{"compound": "BaCa2SrTaNbO9", "space_group": "P3m1", "method": "MACE-MPA-0 (machine-learned potential)", "remark": "doubtful: the cell and its end members may not have kept one structure", "mixing energy relative to Ba₃SrTaNbO₉ and Ca₃SrTaNbO₉ in the P3m1 structure [meV per atom]": -0.569}
{"compound": "NbTaSrCaBa₂O₉", "space_group": "P3m1, No. 156", "method": "r2SCAN+D3(BJ)", "remark": "doubtful: the cell and its end members may not have kept one structure", "mixing energy relative to Ba₃SrTaNbO₉ and Ca₃SrTaNbO₉ in the P3m1 structure [meV per atom]": 16.6}